| Compound | Symmetry | System | Functional | Remark | Result |
|---|---|---|---|---|---|
| additional Cl atom in a-Ti37Al27C36 | - | over-barrier hopping only, averaged over simulation cells | r²SCAN + harmonic transition-state theory | not checked against measurements; a site's energy may be too low, if the glass itself settled; a most stable site has a host atom moved to another place, and a lower one may have been missed; mostly host atoms move at a saddle, so the prefactor is poor; the glass itself settled at a site, which makes this unsure; for H in metallic glasses such barriers are mostly above the measured ones; a learned potential made the glass; may be off by several orders of magnitude | log₁₀(D/m² s⁻¹) at 25 °C -52.4; log₁₀(D/m² s⁻¹) at 100 °C -43.2; log₁₀(D/m² s⁻¹) at 400 °C -27.1 |
| tetragonal Nb4N3 | I4/mmm, No. 139 | interstitial chlorine diffusion, via kick-out of N by Cl, along the fastest diffusion direction, [001] | PBEsol + harmonic transition-state theory on rescaled r²SCAN geometries and vibrations | not checked against measurements; the small cell strains the saddle, raising its energy; a lower path may have been missed; most of the impurity would be trapped at vacancies, so a measured diffusivity would be lower | log₁₀ D (D in m²/s) at 100 °C -58.3; log₁₀ D (D in m²/s) at 400 °C -34.8; log₁₀ D (D in m²/s) at 800 °C -23.9; diffusion activation energy Q (from the slope of the Arrhenius plot at 400 °C) 3.90 eV; log10 of the diffusion pre-exponential factor D0 (m²/s) at 400 °C -5.5 |
| orthorhombic TiSi2 (titanium disilicide) | Fddd, No. 70 | interstitial sulfur diffusion, resting state: S_Si + kicked-out Si, ∥ [001] (fastest direction), cell setting a ≤ b ≤ c | RPBE + harmonic transition-state theory on rescaled r²SCAN geometries and vibrations | not checked against measurements; the lowest interstitial has a host atom off its site, which may take a high barrier to reach; most of the impurity would be trapped at vacancies, so a measured diffusivity would be lower | log₁₀ D (D in m²/s) at 800 °C -11.9; log10 of the diffusion pre-exponential factor D0 (m²/s) at 400 °C -6.9 |
| trigonal Ni2Al3 | P-3m1, No. 164 | interstitial boron diffusion, direction of highest diffusivity, parallel to the (001) plane, at equilibrium B replaces one Ni and pushes it off its site | RPBE + harmonic transition-state theory on rescaled r²SCAN geometries and vibrations | not checked against measurements; the lowest interstitial has a host atom off its site, which may take a high barrier to reach; in the undisturbed crystal it would dissolve less, bind to vacancies more strongly and perhaps move faster; reaching this path from the most stable site may cost more | log₁₀ D (D in m²/s) at 100 °C -15.9; log₁₀ D (D in m²/s) at 400 °C -12.0; log₁₀ D (D in m²/s) at 800 °C -10.1; diffusion activation energy Q (from the slope of the Arrhenius plot at 400 °C) 0.65 eV; log10 of the diffusion pre-exponential factor D0 (m²/s) at 400 °C -7.1 |
| NbN | P-6m2 | Cl migration by the interstitial mechanism, at rest Cl takes a site of N and pushes that atom out, in the slowest direction, within the (001) plane | r²SCAN+rVV10 + harmonic transition-state theory on rescaled r²SCAN geometries and vibrations | not checked against measurements; the small cell strains the interstitial, raising its energy; the small cell strains the saddle, raising its energy; a lower path may have been missed; most of the impurity would be trapped at vacancies, so a measured diffusivity would be lower; reaching this path from the most stable site may cost more | log₁₀ D (D in m²/s) at 100 °C -62.8; log₁₀ D (D in m²/s) at 400 °C -37.8; log₁₀ D (D in m²/s) at 800 °C -26.2; diffusion activation energy Q (from the slope of the Arrhenius plot at 400 °C) 4.16 eV; log10 of the diffusion pre-exponential factor D0 (m²/s) at 400 °C -6.6 |
| Co | Fm-3m | S migration by the interstitial mechanism, ferromagnetic | RPBE + harmonic transition-state theory | not checked against measurements; most of the impurity would be trapped at vacancies, so a measured diffusivity would be lower | log₁₀ D (D in m²/s) at 100 °C -23.0; log₁₀ D (D in m²/s) at 400 °C -15.2; log₁₀ D (D in m²/s) at 800 °C -11.6; diffusion activation energy Q (from the slope of the Arrhenius plot at 400 °C) 1.30 eV; log10 of the diffusion pre-exponential factor D0 (m²/s) at 400 °C -5.5 |
| hexagonal TaSi2 (tantalum disilicide) | P6222, No. 180 | interstitial sulfur diffusion, kick-out configuration with S in place of Si at the energy minimum, transport along the fastest axis [001] | PBEsol + harmonic transition-state theory on rescaled r²SCAN geometries and vibrations | not checked against measurements; one saddle of the network is mostly a move of host atoms, with an assumed prefactor; most of the impurity would be trapped at vacancies, so a measured diffusivity would be lower; reaching this path from the most stable site may cost more | log₁₀ D (D in m²/s) at 100 °C -15.9; log₁₀ D (D in m²/s) at 400 °C -12.0; log₁₀ D (D in m²/s) at 800 °C -10.3; diffusion activation energy Q (from the slope of the Arrhenius plot at 400 °C) 0.62 eV; log10 of the diffusion pre-exponential factor D0 (m²/s) at 400 °C -7.4 |
| orthorhombic Ni2Si (dinickel silicide) | Pnma, No. 62 | interstitial sulfur diffusion, direction of minimum diffusion coefficient: [001] | r²SCAN+rVV10 + harmonic transition-state theory on rescaled r²SCAN geometries and vibrations | not checked against measurements; the small cell strains the interstitial, raising its energy; the small cell strains the saddle, raising its energy; an unconverged hop may be higher; most of the impurity would be trapped at vacancies, so a measured diffusivity would be lower | log₁₀ D (D in m²/s) at 100 °C -14.5; log₁₀ D (D in m²/s) at 400 °C -11.2; log₁₀ D (D in m²/s) at 800 °C -9.7; diffusion activation energy Q (from the slope of the Arrhenius plot at 400 °C) 0.54 eV; log10 of the diffusion pre-exponential factor D0 (m²/s) at 400 °C -7.1 |
| cubic Ni3Si (trinickel silicide) | Pm-3m, No. 221 | interstitial sulfur diffusion | r²SCAN+rVV10 + harmonic transition-state theory on rescaled r²SCAN geometries and vibrations | not checked against measurements; the small cell strains the interstitial, raising its energy; the small cell strains the saddle, raising its energy; one hop wasn't confirmed by a DFT saddle, so a barrier may be higher; most of the impurity would be trapped at vacancies, so a measured diffusivity would be lower | log₁₀ D (D in m²/s) at 100 °C -13.5; log₁₀ D (D in m²/s) at 400 °C -10.5; log₁₀ D (D in m²/s) at 800 °C -9.2; diffusion activation energy Q (from the slope of the Arrhenius plot at 400 °C) 0.47 eV; log10 of the diffusion pre-exponential factor D0 (m²/s) at 400 °C -6.9 |
| additional O atom in a-TiSi | - | over-barrier hopping only, averaged over simulation cells | r²SCAN + harmonic transition-state theory | not checked against measurements; a site's energy may be too low, if the glass itself settled; a most stable site has a host atom moved to another place, and a lower one may have been missed; for H in metallic glasses such barriers are mostly above the measured ones; a learned potential made the glass; may be off by several orders of magnitude | log₁₀(D/m² s⁻¹) at 25 °C -41.4; log₁₀(D/m² s⁻¹) at 100 °C -34.4 |
| additional F atom in a-Ta50Si20N30 | - | over-barrier hopping only, averaged over simulation cells | PBEsol + harmonic transition-state theory on rescaled r²SCAN geometries and vibrations | not checked against measurements; a most stable site has a host atom moved to another place, and a lower one may have been missed; the glass itself settled at a site, which makes this unsure; for H in metallic glasses such barriers are mostly above the measured ones; a learned potential made the glass; may be off by several orders of magnitude | log₁₀(D/m² s⁻¹) at 25 °C -49.5; log₁₀(D/m² s⁻¹) at 100 °C -40.9; log₁₀(D/m² s⁻¹) at 400 °C -25.7 |
| orthorhombic MoN (molybdenum mononitride) | Pnma, No. 62 | interstitial bromine diffusion, Br sitting on an N site, N displaced, lowest-diffusivity direction, parallel to [001] | RPBE + harmonic transition-state theory on rescaled r²SCAN geometries and vibrations | not checked against measurements; the small cell strains the interstitial, raising its energy; the small cell strains the saddle, raising its energy; the barrier along one axis is at rougher settings; one hop wasn't confirmed by a DFT saddle, so a barrier may be higher; a lower path may have been missed; most of the impurity would be trapped at vacancies, so a measured diffusivity would be lower | log₁₀ D (D in m²/s) at 100 °C -68.7; log₁₀ D (D in m²/s) at 400 °C -40.9; log₁₀ D (D in m²/s) at 800 °C -28.1; diffusion activation energy Q (from the slope of the Arrhenius plot at 400 °C) 4.60 eV; log10 of the diffusion pre-exponential factor D0 (m²/s) at 400 °C -6.5 |
| orthorhombic ZrSi2 (zirconium disilicide) | Cmcm, No. 63 | interstitial carbon diffusion, parallel to [001], where diffusion is fastest | r²SCAN+rVV10 + harmonic transition-state theory on rescaled r²SCAN geometries and vibrations | not checked against measurements; the barrier within one plane is at rougher settings; the barrier for three-dimensional diffusion is at rougher settings; one hop wasn't confirmed by a DFT saddle, so a barrier may be higher; most of the impurity would be trapped at vacancies, so a measured diffusivity would be lower | log₁₀ D (D in m²/s) at 100 °C -21.4; log₁₀ D (D in m²/s) at 400 °C -14.5; log₁₀ D (D in m²/s) at 800 °C -11.3; diffusion activation energy Q (from the slope of the Arrhenius plot at 400 °C) 1.14 eV; log10 of the diffusion pre-exponential factor D0 (m²/s) at 400 °C -5.9 |
| an extra F atom in amorphous Ta2N | - | mean over cells, no tunneling | PBEsol + harmonic transition-state theory on rescaled r²SCAN geometries and vibrations | not checked against measurements; a cell of the glass isn't fully settled; the settled glass's own saddles weren't calculated, which makes the barrier unsure; a most stable site has a host atom moved to another place, and a lower one may have been missed; a site's energy may be too low, if the glass itself settled; for H in metallic glasses such barriers are mostly above the measured ones; a learned potential made the glass; may be off by several orders of magnitude | log₁₀(D/m² s⁻¹) at 25 °C -55.6; log₁₀(D/m² s⁻¹) at 100 °C -45.8 |
| Ta4N5 | I4/m | O migration by the interstitial mechanism, in the slowest direction, within the (001) plane | PBEsol + harmonic transition-state theory on rescaled r²SCAN geometries and vibrations | not checked against measurements; most of the impurity would be trapped at vacancies, so a measured diffusivity would be lower | log₁₀ D (D in m²/s) at 100 °C -42.4; log₁₀ D (D in m²/s) at 400 °C -26.2; log₁₀ D (D in m²/s) at 800 °C -18.7; diffusion activation energy Q (from the slope of the Arrhenius plot at 400 °C) 2.69 eV; log10 of the diffusion pre-exponential factor D0 (m²/s) at 400 °C -6.1 |
| hexagonal TiB2 (titanium diboride) | P6/mmm, No. 191 | interstitial chlorine diffusion, easiest diffusion direction, lying in (001) | r²SCAN + harmonic transition-state theory | not checked against measurements; the barrier for three-dimensional diffusion is at rougher settings; one hop wasn't confirmed by a DFT saddle, so a barrier may be higher; most of the impurity would be trapped at vacancies, so a measured diffusivity would be lower | log₁₀ D (D in m²/s) at 100 °C -21.9; log₁₀ D (D in m²/s) at 400 °C -15.0; log₁₀ D (D in m²/s) at 800 °C -11.8; diffusion activation energy Q (from the slope of the Arrhenius plot at 400 °C) 1.15 eV; log10 of the diffusion pre-exponential factor D0 (m²/s) at 400 °C -6.4 |